Computed values

compound  symmetry  system  functional  remark  result
C5H9CdClN2S3  P-1, triclinic  (001)-oriented surface, top layer H (out of CH2), then H (out of CH), C (out of CH), CH (out of CH2) and 2 H, from the bulk band edges  HSE  -  ionization potential 5.53 eV
AgPtGaO4  Imma, orthorhombic  (101)-oriented surface, top layer Ag, then 3 O, from the bulk band edges  r²SCAN  -  ionization potential 6.23 eV
K2Cd(SeO3)2  R-3m  In on Cd's site, in the growth that favours it most  r2SCAN with HSE06 band edges  further charges may be stable  E_form at the VBM (q = +1) -2.34 eV
GaAlN2  P3m1, trigonal  antisite N on the Ga sublattice  r2SCAN with HSE06 band edges  -  N_unpaired (q = +2) 0.00; N_unpaired (q = +1) 1; N_unpaired (q = 0) 0.00; N_unpaired (q = -1) 1; N_unpaired (q = -2) 0.00